Calculated properties

* trisilylamine adsorbed on hydroxylated monoclinic HfO2(-111), with 2.3 terminal OH and 2.3 bridging OH per nm², molecularly adsorbed at 0.76 per nm²: rev-vdW-DF2//r2SCAN+rVV10 (remark: not checked against measurements) energy of adsorption, negative when adsorption is favorable -0.93 eV
* elementary step cyclo[CH$_2$CH$_2$CH$_2$CH$_2$CH$_2$CH$_2$]* → cyclo[CH$_2$CH$_2$CH$_2$CH$_2$CH$_2$CH]* + H* on the Ru(10-15) surface: harmonic transition-state theory on r2SCAN+rVV10//rev-vdW-DF2 (remark: the same calculation in rev-vdW-DF2 missed its lab check on barriers) log10 k$_{fwd}$ (s⁻¹) at 200 °C 10.4, log10 k$_{fwd}$ (s⁻¹) at 300 °C 10.8, log10 k$_{fwd}$ (s⁻¹) at 400 °C 11.1, log10(k$_{rev}$/s⁻¹) at 300 °C, per site at unit coverages 5.7, log10 of the reactive sticking probability at 300 °C 0.0
* bare anatase TiO2(101), C atom (in C5HF6O2; bonded to H and 2 C) of reacted hexafluoroacetylacetone (enol) (split into C5HF6O2 (on Ti) and H (on O)), coverage 0.86 per nm²: HSE06 ΔSCF on r2SCAN+rVV10 geometries (remark: not checked against measurements; other products may be lower) chemical shift ΔE$_b$ of the C 1s binding energy relative to the C site bonded to H and 2 C in gas-phase hfacH -1.52 eV
* an isolated pair of neutral Ge and W atoms, lowest electronic state found, the interaction energy over the bare nuclei's repulsion: scalar-relativistic r2SCAN (remark: not checked against measurements) screening function at an interatomic distance of 0.35 Å 0.0841, screening function at an interatomic distance of 0.4 Å 0.0651, screening function at an interatomic distance of 0.45 Å 0.0514, screening function at an interatomic distance of 0.5 Å 0.0411, screening function at an interatomic distance of 0.6 Å 0.0260, screening function at an interatomic distance of 0.7 Å 0.0166
* amorphous form of Ga$_2$O$_3$, Ga atom (bonded to 6 O; to 5 O without the defect; 1.68 Å from the defect) at an O vacancy (charge +2; the missing O was bonded to 3 Ga; nearest metals Ga at 1.7 Å, Ga at 2.0 Å, Ga at 2.0 Å, Ga at 3.0 Å and Ga at 3.5 Å): LAK on r2SCAN geometries (remark: such values missed their lab check; a learned potential made the glass; includes a lasting rearrangement of the glass) ⁷¹Ga QCC (C_Q) -26.1 MHz
* a-InGaZnO (In:Ga:Zn = 2:3:1), 11 non-hydroxyl O atoms (those within 4 Å of the defect) at interstitial H (charge -1; as a hydroxyl; nearest metals Zn at 2.4 Å, In at 2.5 Å, In at 2.5 Å, In at 2.6 Å and In at 2.9 Å): r²SCAN (remark: not checked against measurements; a learned potential made the glass; metals trap two of the electrons, and in HSE06 such forms are almost never as stable as charge +1; includes a lasting rearrangement of the glass; without the cell's charged background, about 0.2 eV higher per unit of positive charge) average defect-induced change in the initial-state O 1s binding energy of the same atoms -0.09 eV
* non-crystalline InGaZnO$_4$ formed by cooling at 270 kelvin per picosecond, Ga atom (bonded to 4 O; 3.92 Å from the defect) at an O vacancy holding one H (charge -1; as H on metal; the missing O was bonded to 1 In, 1 Ga and 2 Zn; nearest metals Zn at 1.8 Å, In at 2.0 Å, Ga at 2.2 Å, Zn at 2.3 Å and In at 3.4 Å): r²SCAN (remark: such values missed their lab check; a learned potential made the glass; it may ionize in a larger cell; metals trap two of the electrons, and in HSE06 such forms are almost never as stable as charge +1; includes a lasting rearrangement of the glass; the sign means little, as η is near 1) ⁷¹Ga QCC (C_Q) -14.5 MHz, asymmetry parameter of the nuclear quadrupole interaction 0.94
* wurtzite AlN co-doped with Zn (25% of cation sites) and Zr (25% of cation sites), fully relaxed, single Al$_{24}$Zn$_{12}$Zr$_{12}$N$_{48}$ SQS: r2SCAN+rVV10 static dielectric constant perpendicular to c at fixed strain 11.14, clamped static relative permittivity along the c axis 18.14
* V_O defect in the vicinity of the polar-face 4H-SiC/nitrided SiO$_2$ interface, 5.4 Å inside amorphous SiO$_2$ from interface 2 between nitrided SiO$_2$ and the (000-1) C face of 4H-SiC, 2-fold Si-coordinated site: HSE06 (remark: one site in one model; a metastable level; a lower state of another sort isn't counted; not converged with the cell's size; this method missed its lab check) (+2/+1) charge transition level above the VBM of 4H-SiC 1.01 eV, E$_C$ − E(+2/+1) for 4H-SiC 2.12 eV, E(+2/+1) − E$_V$, with E$_V$ of amorphous SiO$_2$ 3.33 eV, E$_{CBM}$(a-SiO$_2$) − ε(+2/+1) 4.14 eV
* missing oxygen atom in amorphous In-Ga-Zn oxide with In, Ga and Zn in the atomic ratio 1:3:2, realization no. 8 of the 168-atom cell: HISS (remark: a learned potential made the glass; not checked against measurements) percolation threshold energy for long-range hopping above the most stable site, charge state +2 1.78 eV
* gas-phase dissociative electron attachment e⁻ + GeMeF2 → GeF2 + CH3⁻: ωB97M-V//ωB97X-D3(BJ) (remark: not checked against measurements) thermochemical onset at 0 K 0.89 eV
* SiH$_3$Cl on H-terminated Si$_{0.5}$Ge$_{0.5}$(100)-(2×1), with one H per dimer atom, molecularly adsorbed at 0.82 per nm²: r2SCAN+rVV10 (remark: one random arrangement of the alloy) total Bader charge summed over the adsorbate atoms, net of nuclear charge -0.02 e, vacuum level shift upon adsorption 0.17 eV
* an isolated pair of neutral Cr and Pd atoms, lowest electronic state found, relative to the separate atoms: scalar-relativistic MP2 (remark: not checked against measurements) interaction energy ΔE$_{int}$ at 0.7 Å 549.1 eV, interaction energy ΔE$_{int}$ at 0.8 Å 314.0 eV, interaction energy ΔE$_{int}$ at 0.9 Å 186.8 eV, interaction energy ΔE$_{int}$ at 1 Å 113.9 eV, interaction energy ΔE$_{int}$ at 1.1 Å 69.85 eV, interaction energy ΔE$_{int}$ at 1.2 Å 42.11 eV
* F⁻-induced Ge-Ge bond breaking in GeH(GeH$_3$)F-GeH$_3$ (a germanium cluster model) in water, 3 added explicit waters, c(etchant) = 1 mol/L, along the associative path: r2SCAN-D4/SMD//B3LYP-D4 (remark: this method missed its lab check; no saddle was found, so a constrained structure stands in for it; in ωB97M-V/SMD it lies below a neighboring minimum, so is no barrier from that side) activation free energy from the separated reactants to the first transition state (Ge–F bond formation) at 25 °C 32.2 kJ mol⁻¹
* gas-phase reaction YCl2(OSiMe3) → YCl2 + OSiMe3: PBE0-D3(BJ) (remark: not checked against measurements) bond dissociation enthalpy at 298 K 543.7 kJ mol⁻¹, entropy of reaction at 298 K and 1 bar 160 J/(mol K)
* Gd-substituted polar orthorhombic ZrO$_2$ with Gd on 6.25% of cation sites and 1.56% of the O sites vacant to compensate it, (001) layer under equibiaxial strain of -3%, one Zr$_{30}$Gd$_2$O$_{63}$ special quasi-random cell, domain-wall-free switching through Pbcm with oxygen displaced across the cation layers: HSE06 on r2SCAN+rVV10 geometries (remark: 4f levels left out) computed electronic band gap (at the transition state) 4.79 eV
* elementary step Ti(CH$_3$)Cl$_3$* + AlH$_2$* → Ti(CH$_3$)Cl$_2$* + AlH$_2$Cl* on the Al-terminated (110) surface of γ-TiAl: harmonic transition-state theory on RPBE//rev-vdW-DF2 log10 of the forward rate constant in site⁻¹ s⁻¹ at 200 °C and unit coverages 8.7, log10 of the forward rate constant in site⁻¹ s⁻¹ at 300 °C and unit coverages 9.4, log10 of the forward rate constant in site⁻¹ s⁻¹ at 400 °C and unit coverages 9.9
* EI fragmentation Rh(C$_2$H$_4$)$_2$ + e⁻ → [C$_2$H$_4$]⁺ + Rh(C$_2$H$_4$) + 2e⁻ (gas phase): B2GP-PLYP-D3(BJ)//ωB97X-D3(BJ) (remark: not checked against measurements) thermochemical onset at 0 K 11.82 eV
* polar orthorhombic (Pca21) ZrO2 with Y on 6.25% of the cation sites and Ta on 6.25% of the cation sites, (001) film at -2% biaxial strain, one quasi-random Zr28Y2Ta2O64 cell, single domain, axis 1 the long one and 3 along the polarization as counted from fluorite: PBEsol (remark: not checked against measurements) elastic modulus C11 424 GPa, elastic modulus C22 379 GPa, elastic modulus C33 388 GPa, elastic modulus C23 145 GPa, elastic modulus C13 138 GPa, elastic modulus C12 192 GPa
* wz-CoO(0001) with 5.7 bridging OH nm⁻², as a model of the native oxide on cobalt, reaction [C6H5N]H* + HfCl4 → [C6H5N]HfCl3* + HCl at a full inhibitor layer of aniline (bound by aniline + OH* → C6H6N* + H2O; 3.6 per nm²), in-plane cell area 1.40 nm²: r2SCAN+rVV10 (remark: not checked against measurements; other bonds change too) reaction energy to the fully separated products, referenced to the separated reactants 1.58 eV
* stack of α-In2Se3-type Ga2Se3 (fourfold side up), α-In2Se3-type Ga2Se3 (fourfold side down) and α-In2Se3-type Ga2Se3 (fourfold side up) (bottom to top) in AcBbA BcCaB CbAaC stacking, stacking sequence read from the bottom up, capital letters denote anions: r2SCAN+rVV10 (remark: not checked against measurements) wavefunction weight on layer 2 from the bottom at the conduction band edge E$_c$ 44 %, wavefunction weight on layer 3 from the bottom at the conduction band edge E$_c$ 20 %
* gaseous TaMe5, name: pentamethyltantalum: ωB97M-V//ωB97X-D3(BJ) (remark: not checked against measurements) vertical ionization energy 8.96 eV, IE_ad (rearranged cation structure) 7.64 eV, EA (vertical) 0.20 eV, adiabatic electron affinity 0.51 eV, VDE of the anion 0.86 eV
* elementary step AlH$_3$F* + * → AlH$_3$* + F* on RuAl(100) with Al termination: rev-vdW-DF2 (remark: this method missed its lab check) E$_a$ from the adsorbed reactant 0.87 eV
* a-Ta$_2$O$_5$ slab with 4.7 surface OH per nm², reaction O-[C4H12NSi]* + MoO2Cl2 → O-MoOCl2(O[C4H12NSi])* at a full inhibitor layer of bis(dimethylamino)dimethylsilane (bound by SiMe2(NMe2)2 + H* → SiC4H12N* + C2H7N; 3.1 per nm²), in-plane cell area 1.27 nm²: r2SCAN+rVV10 (remark: one patch of a glass that a learned potential made; the slab has a lower form) reacting Si-O distance at the transition state (shorter of two) 1.83 Å, max of the two reacting Si-O distances at the TS 2.06 Å, transition-state Mo–O distance (reacting atoms) 2.31 Å